First-principles data

Crystal & Symmetry & Functional & Result \\
\hline
tetragonal H$_{2}$NaRbS$_{2}$ & I4/m, No. 87 & r²SCAN & main component V$_{zz}$ of the EFG tensor at Rb 1.28 ×10²¹ V/m²; Rb-site field-gradient asymmetry parameter 0.00; absolute value of the nuclear quadrupole coupling constant of rubidium 4.14 MHz; maximum rubidium nuclear quadrupole resonance (NQR) frequency 2.07 MHz; main component V$_{zz}$ of the EFG tensor at Na -0.60 ×10²¹ V/m²; Na-site field-gradient asymmetry parameter 0.00 \\
Cs2InSn2Br7 & I4/mmm & r²SCAN+rVV10 & main component V$_{zz}$ of the EFG tensor at Cs -3.13 ×10²¹ V/m²; Cs-site field-gradient asymmetry parameter 0.00; absolute value of the nuclear quadrupole coupling constant of cesium 0.260 MHz; maximum cesium nuclear quadrupole resonance (NQR) frequency 0.056 MHz; main component V$_{zz}$ of the EFG tensor at In 0.046 ×10²¹ V/m²; In-site field-gradient asymmetry parameter 0.00 \\
monoclinic C$_{44}$H$_{32}$O$_{2}$P$_{2}$ & C2, No. 5 & r²SCAN+rVV10 & main component V$_{zz}$ of the EFG tensor at P -15.7 ×10²¹ V/m²; P-site field-gradient asymmetry parameter 0.88; main component V$_{zz}$ of the EFG tensor at O 16.0 ×10²¹ V/m²; O-site field-gradient asymmetry parameter 0.53; absolute value of the nuclear quadrupole coupling constant of oxygen 9.92 MHz; maximum oxygen nuclear quadrupole resonance (NQR) frequency 2.83 MHz \\
tetragonal BaTl$_{2}$Y & P4/mmm, No. 123 & r²SCAN & main component V$_{zz}$ of the EFG tensor at Tl 1.10 ×10²¹ V/m²; Tl-site field-gradient asymmetry parameter 0.00 \\
trigonal AgCl$_{6}$LiPb & P$\bar{3}$1c, No. 163 & r²SCAN+rVV10 & main component V$_{zz}$ of the EFG tensor at Li -0.013 ×10²¹ V/m²; Li-site field-gradient asymmetry parameter 0.00; absolute value of the nuclear quadrupole coupling constant of lithium 0.013 MHz; maximum lithium nuclear quadrupole resonance (NQR) frequency 0.006 MHz; main component V$_{zz}$ of the EFG tensor at Ag -1.76 ×10²¹ V/m²; Ag-site field-gradient asymmetry parameter 0.00 \\
orthorhombic FO$_{2}$V & Pnma, No. 62 & r²SCAN+rVV10 & main component V$_{zz}$ of the EFG tensor at V -1.28 ×10²¹ V/m²; V-site field-gradient asymmetry parameter 0.55; absolute value of the nuclear quadrupole coupling constant of vanadium 1.61 MHz; maximum vanadium nuclear quadrupole resonance (NQR) frequency 0.334 MHz; main component V$_{zz}$ of the EFG tensor at F -7.09 ×10²¹ V/m²; F-site field-gradient asymmetry parameter 0.85 \\
orthorhombic BNiRh & Fdd2, No. 43 & r²SCAN & main component V$_{zz}$ of the EFG tensor at B 0.64 ×10²¹ V/m²; B-site field-gradient asymmetry parameter 0.96; absolute value of the nuclear quadrupole coupling constant of boron 0.627 MHz; maximum boron nuclear quadrupole resonance (NQR) frequency 0.358 MHz \\
orthorhombic Mo$_{5}$SiV$_{6}$ & Immm, No. 71 & r²SCAN & main component V$_{zz}$ of the EFG tensor at Si 0.65 ×10²¹ V/m²; Si-site field-gradient asymmetry parameter 0.58 \\
orthorhombic Al$_{5}$CuIrSr & Imm2, No. 44 & r²SCAN & main component V$_{zz}$ of the EFG tensor at Sr 6.76 ×10²¹ V/m²; Sr-site field-gradient asymmetry parameter 0.21; absolute value of the nuclear quadrupole coupling constant of strontium 49.8 MHz; maximum strontium nuclear quadrupole resonance (NQR) frequency 8.28 MHz; main component V$_{zz}$ of the EFG tensor at Cu 1.08 ×10²¹ V/m²; Cu-site field-gradient asymmetry parameter 0.45 \\
tetragonal Cu$_{2}$TiZr$_{3}$ & P4/mmm, No. 123 & r²SCAN & main component V$_{zz}$ of the EFG tensor at Ti 1.12 ×10²¹ V/m²; Ti-site field-gradient asymmetry parameter 0.00; absolute value of the nuclear quadrupole coupling constant of titanium 6.70 MHz; maximum titanium nuclear quadrupole resonance (NQR) frequency 1.44 MHz; main component V$_{zz}$ of the EFG tensor at Cu -1.40 ×10²¹ V/m²; Cu-site field-gradient asymmetry parameter 0.00 \\
Tb6FeBi2 & P-62m & r²SCAN+rVV10 & main component V$_{zz}$ of the EFG tensor at Fe 2.25 ×10²¹ V/m²; Fe-site field-gradient asymmetry parameter 0.21; main component V$_{zz}$ of the EFG tensor at Bi -4.86 ×10²¹ V/m²; Bi-site field-gradient asymmetry parameter 0.47; absolute value of the nuclear quadrupole coupling constant of bismuth 49.6 MHz; maximum bismuth nuclear quadrupole resonance (NQR) frequency 8.12 MHz \\
tetragonal Co$_{2}$NiSc$_{5}$ & I4/mcm, No. 140 & r²SCAN & main component V$_{zz}$ of the EFG tensor at Co 2.01 ×10²¹ V/m²; Co-site field-gradient asymmetry parameter 0.50; absolute value of the nuclear quadrupole coupling constant of cobalt 20.4 MHz; maximum cobalt nuclear quadrupole resonance (NQR) frequency 4.26 MHz; main component V$_{zz}$ of the EFG tensor at Ni -0.49 ×10²¹ V/m²; Ni-site field-gradient asymmetry parameter 0.00 \\
orthorhombic AgMgZn & Immm, No. 71 & r²SCAN & main component V$_{zz}$ of the EFG tensor at Zn 4.31 ×10²¹ V/m²; Zn-site field-gradient asymmetry parameter 0.27; absolute value of the nuclear quadrupole coupling constant of zinc 12.7 MHz; maximum zinc nuclear quadrupole resonance (NQR) frequency 3.77 MHz \\
orthorhombic Cu$_{4}$Ge$_{4}$YZr$_{2}$ & Immm, No. 71 & r²SCAN & main component V$_{zz}$ of the EFG tensor at Y -0.42 ×10²¹ V/m²; Y-site field-gradient asymmetry parameter 0.46; main component V$_{zz}$ of the EFG tensor at Zr 3.67 ×10²¹ V/m²; Zr-site field-gradient asymmetry parameter 0.45; absolute value of the nuclear quadrupole coupling constant of zirconium 15.6 MHz; maximum zirconium nuclear quadrupole resonance (NQR) frequency 4.52 MHz \\
rhombohedral GdInTe$_{2}$ & R$\bar{3}$m, No. 166 & r²SCAN+rVV10 & main component V$_{zz}$ of the EFG tensor at Gd -0.77 ×10²¹ V/m²; Gd-site field-gradient asymmetry parameter 0.15; absolute value of the nuclear quadrupole coupling constant of gadolinium 23.5 MHz; maximum gadolinium nuclear quadrupole resonance (NQR) frequency 11.8 MHz; main component V$_{zz}$ of the EFG tensor at In -0.84 ×10²¹ V/m²; In-site field-gradient asymmetry parameter 0.01 \\
hexagonal NiSbY & P6$_{3}$mc, No. 186 & r²SCAN & main component V$_{zz}$ of the EFG tensor at Sb 8.30 ×10²¹ V/m²; Sb-site field-gradient asymmetry parameter 0.00; absolute value of the nuclear quadrupole coupling constant of antimony 109 MHz; maximum antimony nuclear quadrupole resonance (NQR) frequency 32.7 MHz \\
monoclinic Cr$_{2}$S$_{6}$Ta & C2/m, No. 12 & r²SCAN+rVV10 & main component V$_{zz}$ of the EFG tensor at Cr 3.62 ×10²¹ V/m²; Cr-site field-gradient asymmetry parameter 0.64; absolute value of the nuclear quadrupole coupling constant of chromium 13.1 MHz; maximum chromium nuclear quadrupole resonance (NQR) frequency 7.00 MHz; main component V$_{zz}$ of the EFG tensor at Ta -14.1 ×10²¹ V/m²; Ta-site field-gradient asymmetry parameter 0.59 \\
orthorhombic InMg$_{3}$Ni & Pmma, No. 51 & r²SCAN & main component V$_{zz}$ of the EFG tensor at Ni 1.35 ×10²¹ V/m²; Ni-site field-gradient asymmetry parameter 0.75; absolute value of the nuclear quadrupole coupling constant of nickel 5.27 MHz; maximum nickel nuclear quadrupole resonance (NQR) frequency 2.87 MHz; main component V$_{zz}$ of the EFG tensor at In 1.21 ×10²¹ V/m²; In-site field-gradient asymmetry parameter 0.94 \\
Zr6ZnGa & P4/mmm & r²SCAN & main component V$_{zz}$ of the EFG tensor at Zn 0.13 ×10²¹ V/m²; Zn-site field-gradient asymmetry parameter 0.00; absolute value of the nuclear quadrupole coupling constant of zinc 0.382 MHz; maximum zinc nuclear quadrupole resonance (NQR) frequency 0.115 MHz; main component V$_{zz}$ of the EFG tensor at Ga -0.02 ×10²¹ V/m² \\
Y2SnF8 & C2/m & r²SCAN & main component V$_{zz}$ of the EFG tensor at Y 5.50 ×10²¹ V/m²; Y-site field-gradient asymmetry parameter 0.08; main component V$_{zz}$ of the EFG tensor at Sn 4.72 ×10²¹ V/m²; Sn-site field-gradient asymmetry parameter 0.42 \\
rhombohedral Br$_{6}$Cl$_{2}$Mn$_{3}$Na$_{2}$ & R$\bar{3}$m, No. 166 & r²SCAN+U+rVV10 & main component V$_{zz}$ of the EFG tensor at Cl -3.00 ×10²¹ V/m²; Cl-site field-gradient asymmetry parameter 0.00; absolute value of the nuclear quadrupole coupling constant of chlorine 5.93 MHz; maximum chlorine nuclear quadrupole resonance (NQR) frequency 2.96 MHz \\
TlAs4O6Br & P6/mmm & r²SCAN+rVV10 & main component V$_{zz}$ of the EFG tensor at Tl 3.85 ×10²¹ V/m²; Tl-site field-gradient asymmetry parameter 0.00; main component V$_{zz}$ of the EFG tensor at As -24.9 ×10²¹ V/m²; As-site field-gradient asymmetry parameter 0.00; absolute value of the nuclear quadrupole coupling constant of arsenic 187 MHz; maximum arsenic nuclear quadrupole resonance (NQR) frequency 93.6 MHz \\
hexagonal FeMoP$_{2}$ & P6$_{3}$/mmc, No. 194 & r²SCAN & main component V$_{zz}$ of the EFG tensor at P -0.10 ×10²¹ V/m²; P-site field-gradient asymmetry parameter 0.00 \\
Ca2Pt6As & C2/m & r²SCAN & main component V$_{zz}$ of the EFG tensor at Ca 0.60 ×10²¹ V/m²; Ca-site field-gradient asymmetry parameter 0.03; absolute value of the nuclear quadrupole coupling constant of calcium 0.590 MHz; maximum calcium nuclear quadrupole resonance (NQR) frequency 0.126 MHz; main component V$_{zz}$ of the EFG tensor at As -5.55 ×10²¹ V/m²; As-site field-gradient asymmetry parameter 0.30 \\
LiMn(AsO4)(CO3) & P21 & r²SCAN+U & main component V$_{zz}$ of the EFG tensor at Li -0.155 ×10²¹ V/m²; Li-site field-gradient asymmetry parameter 0.67; absolute value of the nuclear quadrupole coupling constant of lithium 0.150 MHz; maximum lithium nuclear quadrupole resonance (NQR) frequency 0.080 MHz; main component V$_{zz}$ of the EFG tensor at Mn 0.88 ×10²¹ V/m²; Mn-site field-gradient asymmetry parameter 0.35 \\
trigonal At$_{3}$Cs$_{2}$K & P$\bar{3}$m1, No. 164 & r²SCAN+rVV10 & main component V$_{zz}$ of the EFG tensor at Cs -1.75 ×10²¹ V/m²; Cs-site field-gradient asymmetry parameter 0.00; absolute value of the nuclear quadrupole coupling constant of cesium 0.145 MHz; maximum cesium nuclear quadrupole resonance (NQR) frequency 0.031 MHz; main component V$_{zz}$ of the EFG tensor at K 0.46 ×10²¹ V/m²; K-site field-gradient asymmetry parameter 0.00 \\
La8Co2S & C2/m & r²SCAN & main component V$_{zz}$ of the EFG tensor at Co -3.87 ×10²¹ V/m²; Co-site field-gradient asymmetry parameter 0.61; absolute value of the nuclear quadrupole coupling constant of cobalt 39.3 MHz; maximum cobalt nuclear quadrupole resonance (NQR) frequency 8.08 MHz; main component V$_{zz}$ of the EFG tensor at S 1.22 ×10²¹ V/m²; S-site field-gradient asymmetry parameter 0.38 \\
orthorhombic BaF$_{4}$Ni & Cmc2$_{1}$, No. 36 & r²SCAN+U & main component V$_{zz}$ of the EFG tensor at Ba 13.2 ×10²¹ V/m²; Ba-site field-gradient asymmetry parameter 0.28; absolute value of the nuclear quadrupole coupling constant of barium 75.5 MHz; maximum barium nuclear quadrupole resonance (NQR) frequency 38.2 MHz; main component V$_{zz}$ of the EFG tensor at Ni 4.09 ×10²¹ V/m²; Ni-site field-gradient asymmetry parameter 0.30 \\
orthorhombic Ni$_{2}$W & Immm, No. 71 & r²SCAN & main component V$_{zz}$ of the EFG tensor at W -3.39 ×10²¹ V/m²; W-site field-gradient asymmetry parameter 0.03; main component V$_{zz}$ of the EFG tensor at Ni 2.83 ×10²¹ V/m²; Ni-site field-gradient asymmetry parameter 0.80; absolute value of the nuclear quadrupole coupling constant of nickel 11.1 MHz; maximum nickel nuclear quadrupole resonance (NQR) frequency 6.09 MHz \\
tetragonal CuGa$_{2}$NiRh$_{4}$ & P4/mmm, No. 123 & r²SCAN & main component V$_{zz}$ of the EFG tensor at Cu 0.46 ×10²¹ V/m²; Cu-site field-gradient asymmetry parameter 0.00; absolute value of the nuclear quadrupole coupling constant of copper 2.44 MHz; maximum copper nuclear quadrupole resonance (NQR) frequency 1.22 MHz \\
La10Sb3Te3 & P-62m & r²SCAN+rVV10 & main component V$_{zz}$ of the EFG tensor at Sb 4.76 ×10²¹ V/m²; Sb-site field-gradient asymmetry parameter 0.75; absolute value of the nuclear quadrupole coupling constant of antimony 62.6 MHz; maximum antimony nuclear quadrupole resonance (NQR) frequency 17.2 MHz; main component V$_{zz}$ of the EFG tensor at Te 2.09 ×10²¹ V/m²; Te-site field-gradient asymmetry parameter 0.63 \\
HfTa4B6 & Cmmm & r²SCAN & main component V$_{zz}$ of the EFG tensor at Hf 6.81 ×10²¹ V/m²; Hf-site field-gradient asymmetry parameter 0.04; absolute value of the nuclear quadrupole coupling constant of hafnium 555 MHz; maximum hafnium nuclear quadrupole resonance (NQR) frequency 119 MHz \\